Calculated properties

AcIrZn (space group P63/mmc), 193Ir Mössbauer spectrum by DFT-r2SCAN => quadrupole splitting (Ir) 2.99 mm/s, field gradient Vzz (Ir) 19.4 ×10²¹ V/m², field gradient's asymmetry (Ir) 0.00
ScIrAs (space group #189), Mössbauer hyperfine parameters of 193Ir by DFT-r2SCAN => quadrupole splitting (Ir) -1.03 mm/s, field gradient Vzz (Ir) -6.49 ×10²¹ V/m², field gradient's asymmetry (Ir) 0.43
RbAuH2F8 (space group #12), Mössbauer hyperfine parameters of 197Au by r2SCAN+rVV10 => quadrupole splitting (Au) 0.31 mm/s, field gradient Vzz (Au) 2.73 ×10²¹ V/m², field gradient's asymmetry (Au) 0.59
IrPd3Al4 (space group #146), Mössbauer hyperfine parameters of 193Ir by DFT-r2SCAN => quadrupole splitting (Ir) 0.01 mm/s, field gradient Vzz (Ir) 0.097 ×10²¹ V/m², field gradient's asymmetry (Ir) 0.00
CaIr3Ge7 (space group #167), Mössbauer hyperfine parameters of 193Ir by DFT-r2SCAN => quadrupole splitting (Ir) 1.11 mm/s, field gradient Vzz (Ir) 6.76 ×10²¹ V/m², field gradient's asymmetry (Ir) 0.65
LiCuAu2 (space group #123), Mössbauer hyperfine parameters of 197Au by DFT-r2SCAN => quadrupole splitting (Au) -1.49 mm/s, field gradient Vzz (Au) -14.0 ×10²¹ V/m², field gradient's asymmetry (Au) 0.16
SrIrZnSn2 (space group #129), Mössbauer hyperfine parameters of 193Ir by DFT-r2SCAN => quadrupole splitting (Ir) -0.91 mm/s, field gradient Vzz (Ir) -5.87 ×10²¹ V/m², field gradient's asymmetry (Ir) 0.00
RbAuI6 (space group #2), Mössbauer hyperfine parameters of 197Au by r2SCAN+rVV10 => quadrupole splitting (Au) 1.46 mm/s, field gradient Vzz (Au) 13.1 ×10²¹ V/m², field gradient's asymmetry (Au) 0.56
ScAu2Sb (space group #123), Mössbauer hyperfine parameters of 197Au by DFT-r2SCAN => quadrupole splitting (Au) -0.73 mm/s, field gradient Vzz (Au) -6.53 ×10²¹ V/m², field gradient's asymmetry (Au) 0.59
Ca3Au2 (space group P4/mbm), 197Au Mössbauer spectrum by DFT-r2SCAN => quadrupole splitting (Au) -1.04 mm/s, field gradient Vzz (Au) -8.94 ×10²¹ V/m², field gradient's asymmetry (Au) 0.79
MnIrCuGa (space group #216), Mössbauer hyperfine parameters of 193Ir by DFT-r2SCAN => quadrupole splitting (Ir) 0.20 mm/s, field gradient Vzz (Ir) 1.32 ×10²¹ V/m², field gradient's asymmetry (Ir) 0.00
Ca2Ir2Sb (space group #15), Mössbauer hyperfine parameters of 193Ir by DFT-r2SCAN => quadrupole splitting (Ir) -3.69 mm/s, field gradient Vzz (Ir) -22.3 ×10²¹ V/m², field gradient's asymmetry (Ir) 0.67